* homogeneous gas-phase protolytic reaction between Si(OCH<sub>3</sub>)<sub>4</sub> and PH<sub>3</sub> producing CH<sub>3</sub>OSi(OCH<sub>3</sub>)(PH<sub>2</sub>)OCH<sub>3</sub> and CH<sub>3</sub>OH: PW6B95-D3(BJ)//ωB97X-D3(BJ) enthalpy change of the reaction at 298 K 102.2 kJ mol⁻¹
* homogeneous gas-phase protolytic reaction between W(NH<sub>2</sub>)F<sub>5</sub> and NH<sub>3</sub> producing W(NH<sub>2</sub>)<sub>2</sub>F<sub>4</sub> and HF: PBE0-D3(BJ)//ωB97X-D3(BJ) (remark: the same calculation in ωB97M-V missed its lab check on transition metals' reaction enthalpies) enthalpy change of the reaction at 298 K 36.9 kJ mol⁻¹
* vapor-phase conversion of TaCl<sub>5</sub> and In(CH<sub>3</sub>)<sub>3</sub> into Ta(CH<sub>3</sub>)Cl<sub>4</sub> and In(CH<sub>3</sub>)<sub>2</sub>Cl by exchange of ligands: ωB97M-V//ωB97X-D3(BJ) (remark: not checked against measurements) enthalpy change of the reaction at 298 K -36.1 kJ mol⁻¹, reaction Gibbs free energy (T = 100 °C, p = 1 bar) -38.0 kJ mol⁻¹, reaction Gibbs free energy (T = 200 °C, p = 1 bar) -38.7 kJ mol⁻¹, reaction Gibbs free energy (T = 300 °C, p = 1 bar) -39.4 kJ mol⁻¹, reaction Gibbs free energy (T = 400 °C, p = 1 bar) -40.0 kJ mol⁻¹
* homogeneous gas-phase step Sc(N(CH<sub>3</sub>)<sub>2</sub>)3 + NH<sub>2</sub> ⟶ NH<sub>3</sub> + Sc(CH<sub>3</sub>NCH<sub>2</sub>)(N(CH<sub>3</sub>)<sub>2</sub>)2: r²SCAN-D4//ωB97X-D3(BJ) (remark: the same calculation in ωB97M-V missed its lab check on transition metals' reaction enthalpies) enthalpy change of the reaction at 298 K -106.9 kJ mol⁻¹
* homogeneous gas-phase protolytic reaction between GaF<sub>2</sub>I and HI producing GaFI<sub>2</sub> and HF: ωB97M-V//ωB97X-D3(BJ) enthalpy change of the reaction at 298 K -41.0 kJ mol⁻¹, reaction Gibbs free energy (T = 100 °C, p = 1 bar) -38.6 kJ mol⁻¹, reaction Gibbs free energy (T = 200 °C, p = 1 bar) -37.8 kJ mol⁻¹, reaction Gibbs free energy (T = 300 °C, p = 1 bar) -36.9 kJ mol⁻¹, reaction Gibbs free energy (T = 400 °C, p = 1 bar) -36.0 kJ mol⁻¹
* gas-phase protolysis Zr(N(CH<sub>3</sub>)<sub>2</sub>)4 + HI → Zr(N(CH<sub>3</sub>)<sub>2</sub>)3I + HN(CH<sub>3</sub>)<sub>2</sub>: ωB97M-V//ωB97X-D3(BJ) (remark: this method missed its lab check on transition metals' reaction enthalpies) enthalpy change of the reaction at 298 K -115.6 kJ mol⁻¹, reaction Gibbs free energy (T = 100 °C, p = 1 bar) -119.3 kJ mol⁻¹, reaction Gibbs free energy (T = 200 °C, p = 1 bar) -120.9 kJ mol⁻¹, reaction Gibbs free energy (T = 300 °C, p = 1 bar) -122.4 kJ mol⁻¹, reaction Gibbs free energy (T = 400 °C, p = 1 bar) -123.9 kJ mol⁻¹
* homogeneous gas reaction Ga(CH<sub>3</sub>)<sub>3</sub> + F → Ga(CH<sub>2</sub>)(CH<sub>3</sub>)<sub>2</sub> + HF (abstraction by F): PBE0-D3(BJ)//ωB97X-D3(BJ) enthalpy change of the reaction at 298 K -145.5 kJ mol⁻¹
* homogeneous gas-phase protolytic reaction between Ga(CH<sub>3</sub>)<sub>2</sub>Cl and HCl producing Ga(CH<sub>3</sub>)Cl<sub>2</sub> and CH<sub>4</sub>: ωB97M-V//ωB97X-D3(BJ) enthalpy change of the reaction at 298 K -123.4 kJ mol⁻¹, reaction Gibbs free energy (T = 100 °C, p = 1 bar) -120.9 kJ mol⁻¹, reaction Gibbs free energy (T = 200 °C, p = 1 bar) -120.2 kJ mol⁻¹, reaction Gibbs free energy (T = 300 °C, p = 1 bar) -119.4 kJ mol⁻¹, reaction Gibbs free energy (T = 400 °C, p = 1 bar) -118.5 kJ mol⁻¹
* the gas-phase protolysis Mo(CH2CHCH2)4 + CH3OH → Mo(CH2CHCH2)3(CH3O) + CH3CHCH2: PW6B95-D3(BJ)//ωB97X-D3(BJ) (remark: the same calculation in ωB97M-V missed its lab check on transition metals' reaction enthalpies) enthalpy change of the reaction at 298 K -7.6 kJ mol⁻¹
* gas-phase reaction cyclo[CH2CH2CHCHCHCHCHCH] → cyclo[CCHCH2CHCHCHCHCH] + H2: rev-vdW-DF2//PBE0-D3(BJ) (remark: not checked against measurements; a species has a lower, rearranged form) reaction enthalpy Δ<sub>r</sub>H at T = 298 K 95.9 kJ mol⁻¹
* protolysis WO<sub>2</sub>Cl<sub>2</sub> + HN(CH<sub>3</sub>)<sub>2</sub> → WO<sub>2</sub>(N(CH<sub>3</sub>)<sub>2</sub>)Cl + HCl (gas phase): r²SCAN-D4//ωB97X-D3(BJ) (remark: the same calculation in ωB97M-V missed its lab check on transition metals' reaction enthalpies) enthalpy change of the reaction at 298 K 10.2 kJ mol⁻¹
* the gas-phase protolysis InCl3 + CH3SH → In(CH3S)Cl2 + HCl: PW6B95-D3(BJ)//ωB97X-D3(BJ) enthalpy change of the reaction at 298 K 17.1 kJ mol⁻¹
* the gas-phase oxidative addition RhCl3 + Si2H6 → Rh(SiH3)2Cl3: r²SCAN-D4//ωB97X-D3(BJ) (remark: the same calculation in ωB97M-V missed its lab check on transition metals' reaction enthalpies; a ground state's spin is unsure; a species has a lower, rearranged form; an atom bridges the metal and another atom in the product; a species is a high-lying triplet, not what would really form) enthalpy change of the reaction at 298 K -131.2 kJ mol⁻¹
* gas-phase ligand exchange PtH2(MeCp)(CH3) + AlH3 → PtH3(MeCp) + AlH2(CH3): ωB97M-V//ωB97X-D3(BJ) (remark: not checked against measurements) enthalpy change of the reaction at 298 K -69.6 kJ mol⁻¹, reaction Gibbs free energy (T = 100 °C, p = 1 bar) -80.6 kJ mol⁻¹, reaction Gibbs free energy (T = 200 °C, p = 1 bar) -83.6 kJ mol⁻¹, reaction Gibbs free energy (T = 300 °C, p = 1 bar) -86.6 kJ mol⁻¹, reaction Gibbs free energy (T = 400 °C, p = 1 bar) -89.6 kJ mol⁻¹
* gas-phase reaction Ru(cyclo[CHCHCHCHN])(EtCp) + SiF(OSiH3)3 → Ru(cyclo[CHCHCHCHN])F + Si(OSiH3)3(cyclo[C(CH2CH3)CHCHCHCH]), second reactant: a molecular model of a fluoride; surface modeled: silica: PW6B95-D3(BJ)//ωB97X-D3(BJ) (remark: not checked against measurements) enthalpy change of the reaction at 298 K 398.0 kJ mol⁻¹
* vapor-phase conversion of MoH<sub>3</sub>Cl<sub>2</sub> and BH<sub>3</sub> into MoH<sub>4</sub>Cl and BH<sub>2</sub>Cl by exchange of ligands: r²SCAN-D4//ωB97X-D3(BJ) (remark: not checked against measurements) enthalpy change of the reaction at 298 K 56.1 kJ mol⁻¹
* homogeneous gas-phase protolytic reaction between Nb(NH<sub>2</sub>)<sub>3</sub>F<sub>2</sub> and NH<sub>3</sub> producing Nb(NH<sub>2</sub>)<sub>4</sub>F and HF: CCSD(T)//ωB97X-D3(BJ) (remark: the same calculation in ωB97M-V missed its lab check on transition metals' reaction enthalpies) enthalpy change of the reaction at 298 K 90.9 kJ mol⁻¹
* metathesis reaction WBr5 + SiCl4 → WBr4Cl + SiBrCl3 in the gas phase: PBE0-D3(BJ)//ωB97X-D3(BJ) (remark: not checked against measurements; strong spin-orbit coupling is left out) enthalpy change of the reaction at 298 K 7.1 kJ mol⁻¹
* vapor-phase conversion of AlH(CH<sub>3</sub>)Cl and SiH<sub>4</sub> into AlH<sub>2</sub>Cl and SiH<sub>3</sub>CH<sub>3</sub> by exchange of ligands: CCSD(T)//ωB97X-D3(BJ) (remark: not checked against measurements) enthalpy change of the reaction at 298 K 8.8 kJ mol⁻¹
* gas-phase reaction CoCp(CO)2 + SiF(OSiH3)3 → CoF(CO)2 + Si(OSiH3)3(cyclo[CHCHCHCHCH]), second reactant: a molecular model of a fluoride; surface modeled: silica: r²SCAN-D4//ωB97X-D3(BJ) (remark: not checked against measurements) enthalpy change of the reaction at 298 K 264.7 kJ mol⁻¹
* the gas-phase silylation ZrCl4 + Si2Cl6 → Zr(SiCl3)Cl3 + SiCl4: PW6B95-D3(BJ)//ωB97X-D3(BJ) (remark: not checked against measurements; an atom bridges the metal and another atom in the product) enthalpy change of the reaction at 298 K 93.5 kJ mol⁻¹
* homogeneous gas-phase protolytic reaction between MoOCl<sub>3</sub> and HCOOH producing MoO(HCOO)Cl<sub>2</sub> and HCl: CCSD(T)//ωB97X-D3(BJ) (remark: the same calculation in ωB97M-V missed its lab check on transition metals' reaction enthalpies) enthalpy change of the reaction at 298 K -30.5 kJ mol⁻¹
* the gas-phase abstraction Hf(CH3O)4 + Br → Hf(CH3O)3(HCHO) + HBr: ωB97M-V//ωB97X-D3(BJ) (remark: this method missed its lab check on transition metals' reaction enthalpies) enthalpy change of the reaction at 298 K 34.0 kJ mol⁻¹, reaction Gibbs free energy (T = 100 °C, p = 1 bar) 11.1 kJ mol⁻¹, reaction Gibbs free energy (T = 200 °C, p = 1 bar) 4.4 kJ mol⁻¹, reaction Gibbs free energy (T = 300 °C, p = 1 bar) -2.5 kJ mol⁻¹, reaction Gibbs free energy (T = 400 °C, p = 1 bar) -9.5 kJ mol⁻¹
* homogeneous gas-phase protolytic reaction between Ti(CH<sub>3</sub>)Cl<sub>3</sub> and N<sub>2</sub>H<sub>4</sub> producing Ti(NH<sub>2</sub>NH)(CH<sub>3</sub>)Cl<sub>2</sub> and HCl: ωB97M-V//ωB97X-D3(BJ) (remark: this method missed its lab check on transition metals' reaction enthalpies) enthalpy change of the reaction at 298 K 20.4 kJ mol⁻¹, reaction Gibbs free energy (T = 100 °C, p = 1 bar) 24.0 kJ mol⁻¹, reaction Gibbs free energy (T = 200 °C, p = 1 bar) 24.9 kJ mol⁻¹, reaction Gibbs free energy (T = 300 °C, p = 1 bar) 25.6 kJ mol⁻¹, reaction Gibbs free energy (T = 400 °C, p = 1 bar) 26.2 kJ mol⁻¹